Simulation summary

| crystal | symmetry | case | theory | remark | result |
|---|---|---|---|---|---|
| Pb4S4SeZn | R3m, No. 160 | - | HSE06 | - | computed Eg 1.0 eV |
| Ir5Ta3Ti3W | Cmm2, No. 35 | P = 10 GPa | LDA | - | electronic density of states near the Fermi level (within about 0.4 eV) 0.652 states/eV per atom |
| GeP4PbZn2 | I-4, No. 82 | - | r2SCAN | - | ΔEf -0.2 eV per atom |
| ordered PtSe0.125S0.875 | P1, No. 1 | +0.8% strain applied along the [010] axis | r2SCAN | - | average volume per atom 18 Å³/atom |
| Ni2PdPt2Ru | I4mm, No. 107 | - | HSE06 | doubtful: it includes the strain energy of another functional's geometry | total-energy difference E − E(ordered I-4m2) 31.69 meV per atom |
| CoRh | P4/nmm | - | PBEsol | - | B0 251 GPa |
| C4H4N6O5 | P21/c | - | MS-B86bl | - | harmonic mean of the directional hole effective masses 4.347 m_0 |
| C6FeP6Pb2 | P-3, No. 147 | - | r²SCAN0 | - | computed minimum vertical band gap 2.605 eV |